DFT results

At the DFT (r2SCAN) level, Mg2H3F [No. 63] shows a mean atomic volume of 10.3 A^3/atom.